Simulation summary

low quartz (silica), hydrogen interstitial adjacent to a gallium-on-silicon substitution, charge -1, spin 1/2, about C1 symmetry, nucleus: O with 1 Si at 1.57 Å and 1 Ga at 1.82 Å, 1.82 Å from the atom with the most spin
functional: DD-PBE0 on HSE06 geometries
remark: this charge is never the stable one
isotropic ¹⁷O hyperfine coupling a: -93.2 MHz
axial ¹⁷O hyperfine coupling b (A∥ = a + 2b): -10.0 MHz
quadrupole coupling eQVzz/h of ¹⁷O: -4.84 MHz
net spin on the atom (in its Voronoi cell): 0.069 electrons

monoclinic hafnia [P2₁/c], arsenic-on-hafnium substitution, charge 0, spin 1/2, about C1 symmetry, nucleus: O with 1 As at 1.79 Å and 2 Hf at 2.13 to 2.18 Å, 1.79 Å from the atom with the most spin
functional: DD-PBE0 on HSE06 geometries
remark: this charge is never the stable one
isotropic ¹⁷O hyperfine coupling a: -27.6 MHz
axial ¹⁷O hyperfine coupling b (A∥ = a + 2b): -15.9 MHz
quadrupole coupling eQVzz/h of ¹⁷O: -6.31 MHz
net spin on the atom (in its Voronoi cell): 0.087 electrons

InGaZnO4 [P2/m], Ag on Ga's site, Ga and Zn ordered in rows, charge -1, spin 1/2, about Cs symmetry, nucleus: O with 1 Ga at 1.90 Å, 2 Zn at 2.02 Å and 1 Ag at 2.15 Å, 2.15 Å from the atom with the most spin
functional: r2SCAN on HSE06 geometries
remark: in a test radical the isotropic part was over 25% off the all-electron value
isotropic ¹⁷O hyperfine coupling a: -57.8 MHz
axial ¹⁷O hyperfine coupling b (A∥ = a + 2b): -28.5 MHz

alpha-aluminum oxide, aluminum vacancy adjacent to a fluorine-on-oxygen substitution, charge -1, spin 1/2, about C1 symmetry, nucleus: O with 3 Al at 1.76 to 1.84 Å, 3.13 Å from the atom with the most spin
functional: r2SCAN on HSE06 geometries
remark: in a test radical the isotropic part was over 25% off the all-electron value
isotropic ¹⁷O hyperfine coupling a: -10.4 MHz
axial ¹⁷O hyperfine coupling b (A∥ = a + 2b): -9.62 MHz

ZnO (zinc oxide), copper-on-zinc substitution, charge +1, spin 1, about C1 symmetry, nucleus: O with 1 Cu at 1.89 Å and 3 Zn at 2.03 to 2.04 Å, 1.89 Å from the atom with the most spin, mean of 2 alike
functional: r2SCAN on HSE06 geometries
remark: in a test radical the isotropic part was over 25% off the all-electron value
isotropic ¹⁷O hyperfine coupling a: -26.3 MHz
axial ¹⁷O hyperfine coupling b (A∥ = a + 2b): -15.7 MHz

monoclinic ZrO2 [P21/c], vacancy of Zr, charge -1, spin 1/2, about C1 symmetry, nucleus: O with 1 O at 1.31 Å and 1 Zr at 2.75 Å, part of the defect and with the most spin
functional: DD-PBE0 on HSE06 geometries
remark: the state is in doubt
isotropic ¹⁷O hyperfine coupling a: -45.5 MHz
axial ¹⁷O hyperfine coupling b (A∥ = a + 2b): -107 MHz
quadrupole coupling eQVzz/h of ¹⁷O: 17.7 MHz
net spin on the atom (in its Voronoi cell): 0.626 electrons